Calculated properties

formula, symmetry, system, theory, remark, result
rhombohedral Sn₄Bi₂P, #166, "neutral Sn self-interstitial (Snᵢ), 28-atom supercell", vdW-DF-C09, -, density of states within about 0.4 eV of the Fermi energy 0.405 states/eV per atom
tetragonal FeCo₂Ga, #123, -, r²SCAN, -, density of states within about 0.4 eV of the Fermi energy 0.565 states/eV per atom; spin polarization near the Fermi level -28.91 %; largest single-site spin moment (m_max) 2.997 Bohr magnetons
rhombohedral NaIrS₂, #166, "neutral Na-on-Ir antisite defect (Na_Ir), 28-atom host supercell, chemical potentials taken from the elemental phases", GAM, -, ΔEf -0.30 eV
V2MoMn, Pmma, -, r²SCAN+rVV10, -, V/N 12.9 Å³ per atom
trigonal CdZn₂S₂Te, #156, "(112̄0)-oriented surface, 6.1 Å thick film", HSE, -, CBM depth below vacuum 3.49 eV
anticotunnite Li₂O, -, "Ag substituting for Li (Ag_Li) (3-fold site), substituted fraction x = 1/32", HSE, -, lattice parameter along the a axis 5.147 Å; b lattice parameter 3.132 Å; c lattice constant 5.844 Å; average distance from the dopant site to its 3 nearest neighbors 2.294 Å; atomic volume change ΔΩ/Ω0 4.163 %
orthorhombic BaCu₃O₄, #65, "Na substituting for Ba (Na_Ba), substituted fraction x = 1/4", r²SCAN, -, density of states within about 0.4 eV of the Fermi energy 0.141 states/eV per atom; spin polarization near the Fermi level 73.68 %; total spin magnetic moment of the cell 3 Bohr magnetons; largest single-site spin moment (m_max) 0.515 Bohr magnetons
orthorhombic ordered Sn₁.₅Si₁.₅N₄, #44, -, HSE, -, electron effective mass 0.29 m₀
monoclinic Hf₃S₂Se₂Te₂, #5, "2D slab, 1L nanosheet", vdW-DF, -, "calculated direct gap Eg,dir 1.245 eV"
rhombohedral Cr₃PdN, #166, "Ni substituting for Pd (Ni_Pd), substituted fraction x = 1/7", PBEsol+DMFT, -, highest long-lived on-site d-electron moment in the paramagnetic (PM) phase 1.040 Bohr magnetons; maximum short-time (τ = 0) d-shell moment 2.324 Bohr magnetons
hexagonal SrAs₂O₆, #193, -, r²SCAN, -, V/N 12.5 Å³ per atom
trigonal ordered Cd₀.₅Zn₀.₅Se₀.₂₅Te₀.₇₅, #156, "Sb substituting for Te (Sb_Te) (site 2 of 3), substituted fraction x = 1/12", HSEsol, -, calculated widest gap in the density of states around EF 0.426 eV; calculated energy gap between occupied and unoccupied states 0.000 eV
triclinic SnGe₂SSe₂, #1, "neutral S-on-Se antisite defect (S_Se) (site 3 of 4), 36-atom host supercell, chemical potentials taken from the elemental phases", GGA-PBEsol, -, ΔEf -0.06 eV
triclinic ordered In₀.₂₅Ga₀.₇₅As₀.₁₂₅Sb₀.₈₇₅, #1, "Mg substituting for In (Mg_In) (site 2 of 2), substituted fraction x = 1/6", LDA, -, substitutional energy -0.06 eV
trigonal ordered Hf₀.₃₇₅Zr₀.₆₂₅N, #156, -, r²SCAN, -, formation energy -1.89 eV atom⁻¹
monoclinic BaSi₂, #12, "(010)-oriented surface, 4.2 Å thick film", HSE, doubtful: it includes the strain energy of another functional's geometry, surface energy γ 0.60 J/m2